First-principles data

With HSE06 on r²SCAN geometries, we obtain for an In atom (bonded to 5 O at 2.05 to 2.21 Å) in amorphous InGaZnO4 of low density (4.75 g/cm³) (defect-free, quenched sample 1) (remark: such values missed their lab check, which had only other elements; a learned potential made the glass) a ¹¹⁵In quadrupolar coupling constant C_Q of 323 MHz.